DFT (r2SCAN) run on Rh3InSnSe2 (space group R-3m) finished: energy of formation = -0.49 eV/atom
DFT (r2SCAN) run on TlSbSe2 (space group R3m) (remark: without LO-TO splitting) finished: top optical phonon = 169 cm-1
r2SCAN, from the Fermi surface run on LuScIr (space group Pnma) finished: mean plasma frequency = 2.22 eV
the Bethe-Salpeter equation (on r2SCAN's bands) run on K2NaBAs2 (space group Immm) finished: binding energy of the lowest singlet exciton by the Bethe-Salpeter equation = 0.673 eV, height of the first bright exciton above the lowest singlet = 439 meV, total oscillator strength of the first bright exciton = 0.19 per nm³, height of the lowest singlet exciton above the lowest triplet = 101.2 meV